Calculated properties

compound & space group & system & method & remark & result \\
\hline
gas-phase reaction Ta(NtBu)(NMe2)3 → Ta(NtBu)H(NMe2)2 + MeN=CH2 & - & - & transition-state theory on ωB97M-V//PBE0-D3(BJ) & not checked against measurements & log10[k∞(200 °C)/s⁻¹] -8.1; log10[k∞(300 °C)/s⁻¹] -4.4; log10[k∞(400 °C)/s⁻¹] -1.7 \\
wurtzite CdSe & P63mc & Mo on Cd's site, with the pure elements as reservoirs & r²SCAN+rVV10 with HSE06 band edges & not checked against measurements & ΔHf (EF = E_VBM + Eg/2) 2.21 eV; favored charge state for the Fermi level at the gap center 2 e \\
reaction Ru(PhEt)* + O* → Ru* + cyclo[C(CH2CH3)(O)CHCHCHCHCH]* on Ru(0001) & - & PhEt: ethylbenzene & harmonic transition-state theory on rev-vdW-DF2 & this method missed its lab check on barriers; only an estimate, as no saddle converged & log10(kf/s⁻¹) at 200 °C, per site at unit coverages -9.7; log10(kf/s⁻¹) at 300 °C, per site at unit coverages -6.1; log10(kf/s⁻¹) at 400 °C, per site at unit coverages -3.5; log10 kb (s⁻¹ per site, unit coverages) at 300 °C 3.6 \\
hydroxylated monoclinic HfO2 (-111) facet with 2.3 terminal OH and 2.3 μ-OH groups per nm² & - & C atom (bonded to 3 H and N; one of 6 alike) of intact adsorbed HfCp(NMe2)3, at a coverage of 0.76/nm² & r²SCAN on r²SCAN+rVV10 geometries & - & ground-state Bader charge of C 0.24 e; final-state Bader charge of C, including the core-hole charge -0.83 e; adsorbate Bader electron gain in the core-hole state (overstates charge transfer) 0.12; max–min spread in initial-state C 1s chemical shifts among like atoms 0.36 eV \\
wurtzite ZnO alloyed with Mg at 33.3% of the cation sites & - & (0001) thin film under +3% biaxial strain, one quasirandom Zn32Mg16O48 supercell & r²SCAN+rVV10 & - & ρ 4.711 g/cc; effective polar-mode frequency perpendicular to the c-axis 423 1/cm; effective IR-active phonon frequency for E ∥ c 359 1/cm \\
Zn+Zr co-substituted AlN in the zinc blende structure (cation site fractions: Zn 8.33%, Zr 8.33%) & - & σ = 0, single SQS configuration, Al40Zn4Zr4N48 & r²SCAN+rVV10 & not checked against measurements & energy difference from the wurtzite phase, E − E_wurtzite 39.4 meV per formula unit \\
bare tungsten(110) versus amorphous SiO2, OH coverage 4.1 nm⁻² & - & initial uptake of HfI4 after the inhibitor butanal (100 Pa; a layer with a one-molecule gap in each cell wherever it stays), precursor pressure of 10 Pa & transition-state theory on optB88-vdW//r²SCAN+rVV10 (no better than guessing on published processes) & r2SCAN+rVV10 missed its lab check on sticking probabilities; first steps on ideal surfaces, not a film's selectivity; one patch of a glass that a learned potential made; the reference surface relaxed to a lower form; the slab has a lower form; this approach missed its lab check on selectivity; uptake on W(110) may be too low & log10 of the uptake selectivity for W(110) over SiO2 (ratio of rates) at 150 °C 0.0 \\
Ta & Im-3m, No. 229 & Sb solute–vacancy exchange jump into a neighboring Ta site, jump distance 2.86 Å, fractional displacement (0.5, 0.5, 0.5) & r²SCAN + a wind-force scattering model & this method missed its lab check; its sign is often wrong in transition metals & K (= Z*w·ρ, j ∥ jump direction, negative along the electron flow) 109 uOhm cm \\
amorphous In-Ga-Zn-O (In:Ga:Zn = 1:1:4) & - & O atom (bonded to 1 Ga and 2 Zn at 1.83 to 1.98 Å), defect-free, melt-quenched sample 2 & r2SCAN & such values missed their lab check; a learned potential made the glass & NQCC C_Q for ¹⁷O -2.66 MHz; electric field gradient asymmetry parameter 0.58 \\
ferroelectric o-phase (Pca21) ZrO2 (001) layer between two grounded Re (0001) contacts & - & film thickness: 8 cation planes, electrodes: hcp Re strained to the film, interfaces: abrupt, single domain, P reference: cubic fluorite & LDA on r²SCAN+rVV10 geometries & not checked against measurements; the electrode is strained by up to 6.0% & out-of-plane electric field E_film (negative if opposed to the polarization P) 2.8 MV/cm \\
gas-phase SiH2(OH)⁺ production via e⁻ + SiH2(OH)2 → SiH2(OH)⁺ + OH + 2e⁻ & - & - & CCSD(T)//ωB97X-D3(BJ) & not checked against measurements & Eth (thermochemical, 0 K) 12.91 eV \\
incoming H atom adsorbed on Mo(110) with 11.6 C per nm² already on the surface & - & slab cell with a surface area of 1.12 nm² & r²SCAN+rVV10//rev-vdW-DF2 & the same calculation in rev-vdW-DF2 missed its lab check on clean surfaces; the surface itself rearranges; the layer has a lower arrangement that the search missed; the search may have missed a lower arrangement of the layer; may include a further rebuilding of the surface & H2(g)-referenced formation energy -0.74 eV; adsorption energy difference from the bare surface (positive if weaker) 0.07 eV \\
amorphous In-Ga-Zn oxide (In:Ga:Zn = 5:1:3) & - & O atom (bonded to 2 In and 2 Zn; 3.20 Å from the defect) at interstitial H (charge -1; as a hydroxyl; nearest metals Zn at 2.6 Å, In at 2.6 Å, Zn at 3.0 Å, In at 3.0 Å and In at 3.2 Å) & r2SCAN & not checked against measurements; a learned potential made the glass; it may ionize in a larger cell; metals trap two of the electrons, and in HSE06 such forms are almost never as stable as charge +1; includes a lasting rearrangement of the glass; without the cell's charged background, about 0.2 eV higher per unit of positive charge; with the core hole its sign may differ & O 1s XPS binding energy shift (initial-state approximation) referenced to the mean of all O sites in the defect-free film -0.11 eV; O 1s binding energy shift in the initial-state approximation, relative to the same atom without the defect 0.21 eV \\
H-covered GaN(0001), strained by +1.5% in its plane & - & reaction H* + H* → H2(g) (recombinative desorption) at two neighbouring top atoms (Ga-H and Ga-H), H coverage of 3/4 monolayer, surface supercell of 1.08 nm² & transition-state theory on HSE06-D3(BJ)//r²SCAN+rVV10 & r2SCAN+rVV10 missed its lab check on barriers & decadic logarithm of the kinetic constant for passing over the barrier, k in s⁻¹, at 700 °C 1.3; decadic logarithm of the kinetic constant for passing over the barrier, k in s⁻¹, at 900 °C 3.7; decadic logarithm of the kinetic constant for passing over the barrier, k in s⁻¹, at 1100 °C 5.4 \\
bare Mo(110) versus 4H-SiC(0001), with one OH on each top Si atom & - & initial uptake of MoCl5 with no inhibitor, precursor pressure of 10 Pa & transition-state theory on rev-vdW-DF2//r²SCAN+rVV10 (no better than guessing on published processes) & this method missed its lab check on sticking probabilities; first steps on ideal surfaces, not a film's selectivity; this approach missed its lab check on selectivity; uptake on Mo(110) may be too high; uptake on hydroxylated SiC may be too high & log10(rate on Mo(110) / rate on hydroxylated SiC) at 250 °C 9.4; log10(rate on Mo(110) / rate on hydroxylated SiC) at 400 °C 8.7; log10(rate on Mo(110) / rate on hydroxylated SiC) at 550 °C 8.2 \\
dissociation of PtOCl into PtCl and O in the gas phase & - & - & PBE0-D3(BJ)//ωB97X-D3(BJ) & not checked against measurements; a ground state's spin is unsure & energy required to break the bond at T = 0 K 3.95 eV \\
zinc-blende ZnSe & F-43m, No. 216 & Mg_{Zn} defect, with 1 × 10²⁰ cm⁻³ of charge-neutral defects & PBEsol (partly with r²SCAN force constants) + T-matrix and Boltzmann transport & the same calculation in r2SCAN missed its lab check & phonon thermal conductivity at room temperature with mean free paths limited to 20 nm by boundary scattering 3.70 W/(m·K); phonon thermal conductivity at room temperature with mean free paths limited to 100 nm by boundary scattering 7.27 W/(m·K); phonon thermal conductivity at room temperature with mean free paths limited to 1000 nm by boundary scattering 12.6 W/(m·K) \\
hafnon (HfSiO4) & - & Na_{i} defect & r2SCAN & this charge state isn't settled & Q_Bader(Na), q = -1 0.84 e \\
an isolated pair of neutral La and Os atoms & - & lowest electronic state found, relative to the separate atoms & scalar-relativistic LDA & not checked against measurements; lacks spin-orbit coupling, which matters here & interaction energy at a separation of 1.8 Å -4.095 eV; interaction energy at a separation of 2 Å -7.255 eV \\
a-InGaZnO4 model prepared by cooling at 3 K/ps & - & Ga atom (bonded to 5 O; 3.51 Å from the defect) at interstitial H (charge -1; as a hydroxyl; nearest metals Ga at 2.4 Å, In at 2.5 Å, In at 2.8 Å, In at 3.2 Å and Zn at 3.3 Å) & HSE06 on r²SCAN geometries & such values missed their lab check; a learned potential made the glass; it may ionize in a larger cell; metals trap two of the electrons, and in HSE06 such forms are almost never as stable as charge +1; includes a lasting rearrangement of the glass & NQCC C_Q for Ga-71 -9.3 MHz \\
two-atom system of uncharged He and Mg in free space & - & lowest electronic state found, relative to the separated-atom limit & scalar-relativistic r²SCAN & not checked against measurements & interaction energy at a separation of 1.2 Å 5.054 eV; interaction energy at a separation of 1.3 Å 3.602 eV; interaction energy at a separation of 1.4 Å 2.659 eV; interaction energy at a separation of 1.5 Å 2.030 eV; interaction energy at a separation of 1.6 Å 1.596 eV; interaction energy at a separation of 1.8 Å 1.049 eV \\
RP Sr5Ti4O13 & - & (001) film at -3% biaxial strain, space group Ccce & PBEsol & not checked against measurements & calculated electronic band gap 2.20 eV \\
MnP-type NiSi & - & Ru_{Ni} defect & PBEsol & not checked against measurements & change in defect formation energy at -1.5% volumetric strain under hydrostatic deformation 94 meV; change in defect formation energy at +1.5% volumetric strain under hydrostatic deformation -89 meV; formation energy shift under -2% in-plane biaxial strain on (001) 1 meV; formation energy shift under +2% in-plane biaxial strain on (001) -20 meV; change in defect formation energy at -1% strain under uniaxial stress along [100] 34 meV; change in defect formation energy at +1% strain under uniaxial stress along [100] -34 meV \\
reaction cyclo[CH(SiH2)CHCHCHCH]* → cyclo[CH(SiH)CHCHCHCH]* + H* on Si-terminated TaSi2(10-12) & - & - & rev-vdW-DF2 & - & r(Si···H) of the scissile bond in the transition structure 2.09 Å; absolute value of the transition-state imaginary frequency, frozen slab 520 1/cm; Q_ads^TS (Bader, net) -1.71 e; zero-point energy contribution to the forward activation barrier -0.09 eV \\